Simulation summary

1. PbVOF5 (Pbcm): r2SCAN meta-GGA heat of formation -2.80 eV atom⁻¹
2. Li2PaNpN4 (I-4m2): r2SCAN meta-GGA heat of formation -1.42 eV atom⁻¹
3. K3Na3VI8 (R-3m): r2SCAN+U+rVV10 heat of formation -1.39 eV atom⁻¹
4. C11H13N3O9Zn (P-1): r2SCAN+rVV10 heat of formation -0.63 eV atom⁻¹
5. NiSeCl (Pmmn): r2SCAN+rVV10 heat of formation -0.62 eV atom⁻¹
6. Fr2Rb2OAt2 (I4/mmm): r2SCAN+rVV10 heat of formation -1.40 eV atom⁻¹
7. Al(SeO4)F (C2/c): r2SCAN meta-GGA heat of formation -1.90 eV atom⁻¹
8. CsBiCuF6 (P1): r2SCAN meta-GGA heat of formation -2.41 eV atom⁻¹
9. Ag3ScF7 (Cm): r2SCAN meta-GGA heat of formation -2.30 eV atom⁻¹
10. YSc2Ir9 (R-3m): r2SCAN meta-GGA heat of formation -0.60 eV atom⁻¹
11. RbTa(PO4)2 (P-3): r2SCAN meta-GGA heat of formation -2.67 eV atom⁻¹
12. ScCu2Ga2 (P4/nmm): r2SCAN meta-GGA heat of formation -0.37 eV atom⁻¹
13. Cs2Hg2GeBr4 (I4/mmm): r2SCAN+rVV10 heat of formation -1.11 eV atom⁻¹
14. CeZn5 (P6/mmm): r2SCAN meta-GGA heat of formation -0.32 eV atom⁻¹
15. C17H16N2O5 (Cc): r2SCAN+rVV10 heat of formation -0.15 eV atom⁻¹
16. Sm3Au3Sb4 (I-43d): r2SCAN+rVV10 heat of formation -1.00 eV atom⁻¹
17. K2Fe2O(AsO4)2 (Pnma): r2SCAN+U heat of formation -1.77 eV atom⁻¹
18. Ba2Tb2Cu2Ti2O11 (P4/mmm): r2SCAN meta-GGA heat of formation -2.94 eV atom⁻¹
19. SrMg2ZnSi (I4mm): r2SCAN meta-GGA heat of formation -0.32 eV atom⁻¹
20. CePt2Ge2 (P4/nmm): r2SCAN meta-GGA heat of formation -0.99 eV atom⁻¹
21. HgZnO2 (Pna21): r2SCAN meta-GGA heat of formation -0.93 eV atom⁻¹
22. Nb4GaC2As (P-6m2): r2SCAN meta-GGA heat of formation -0.67 eV atom⁻¹
23. Rb3YNp2S6 (C2/m): r2SCAN+rVV10 heat of formation -2.01 eV atom⁻¹
24. Cu2AgAu2Ga2 (C2/m): r2SCAN meta-GGA heat of formation -0.07 eV atom⁻¹